1. Hf3SiO8 in Immm: LAK (remark: doubtful: it includes the strain energy of another functional's geometry) mixing energy relative to SiO2 and HfO2 in the P42/mnm structure 119.4 meV atom⁻¹